Calculated properties

When Si2H6* + F* → SiH3SiH2* + HF* on Ru(0001) (11.8 F/nm² precoverage) (lateral cell area: 1.02 nm²) is calculated with harmonic transition-state theory on rev-vdW-DF2 (remark: this method missed its lab check on clean surfaces' barriers; an adsorbed state may be short-lived; only an estimate, as no saddle converged), the log10 of the backward rate constant in s⁻¹ (300 °C, per site at unit coverages) is -4.6.
When the reaction CH3CH2OH* → CH3CHOH* + H* on Mo(110) precovered with 1.7 PhEt per nm² (1.75 nm² cell, PhEt: ethylbenzene) is calculated with harmonic transition-state theory on RPBE//rev-vdW-DF2 (remark: the search may have missed a lower arrangement of the layer), the log10 of the backward rate constant in s⁻¹ (300 °C, per site at unit coverages) is 4.1.
When the dissociation of MoCl5* into MoCl4* and Cl* on the Si-terminated Mo3Si(110) surface precovered with 8.9 Si atoms/nm² (lateral cell area: 1.35 nm²) is calculated with harmonic transition-state theory on optB88-vdW//rev-vdW-DF2 (remark: the same calculation in rev-vdW-DF2 missed its lab check on clean surfaces' barriers; further bonds break past the saddle), the log10 of the backward rate constant in s⁻¹ (300 °C, per site at unit coverages) is 6.5 and the log10 of the reaction probability per collision from the gas (300 °C) is 0.0.
We ran harmonic transition-state theory on optB88-vdW//rev-vdW-DF2 on the decomposition Al(C2H5)3I* → Al(C2H5)2I* + C2H5* on θ-CuAl2(101) with Al/Cu termination (remark: the same calculation in rev-vdW-DF2 missed its lab check on barriers; a bond is so stretched that an adsorbate may be little more than its pieces; the surface itself rearranges; the barrier may be too low, as DFT didn't follow the whole path) and found that its log10 of the backward rate constant in s⁻¹ (300 °C, per site at unit coverages) is -0.3.
When the reaction Ir(CH2CHCHCH2)(Cp)* + O* → Ir(CH2CHCHCH2)* + cyclo[CH(O)CHCHCHCH]* on Ir(211) is calculated with harmonic transition-state theory on r²SCAN+rVV10//rev-vdW-DF2 (remark: the same calculation in rev-vdW-DF2 missed its lab check on barriers; the path may rise further; only an estimate, as no saddle converged), the log10 of the backward rate constant in s⁻¹ (300 °C, per site at unit coverages) is -15.5.
We ran harmonic transition-state theory on optB88-vdW//rev-vdW-DF2 on the reaction SiHCl3* → SiHCl2* + Cl* on Si-terminated tetragonal MoSi2(112) precovered with 6.5 Br per nm² (1.24 nm² cell) (remark: the same calculation in rev-vdW-DF2 missed its lab check on clean surfaces' barriers; the surface itself rearranges; the layer rearranges into a higher form than its reference, and a lower one may exist; the layer has a lower arrangement that the search missed; the barrier may be too high, as the path starts above the reactants' lowest state; counts from the reactant's rearranged layer; the top may be too high, as its layer is in a higher form than the reactant's) and found that its log10 of the backward rate constant in s⁻¹ (300 °C, per site at unit coverages) is -5.0.
We ran harmonic transition-state theory on RPBE//rev-vdW-DF2 on SiCl4* → SiCl3* + Cl* on the Sc/Si-terminated ScSi(010) surface (lattice constants c < a < b) (remark: it probably has a faster way to split; no saddle, as the path falls straight to the products; a reactant or product has no intact minimum) and found that its log10 of the backward rate constant in s⁻¹ (300 °C, per site at unit coverages) is -16.0.